{"compound": "V₂AlC", "space_group": "R3̄m", "method": "r2SCAN+rVV10", "atomic volume [A^3/atom]": 12.0}
{"compound": "SrNiIn₃", "space_group": "Fmm2", "method": "PBEsol+DMFT", "largest local d moment surviving at long times in the paramagnet [μB]": 0.068, "largest instantaneous d-shell magnetic moment [μB]": 0.943, "ratio of the quasiparticle effective mass to the band mass": 1.126}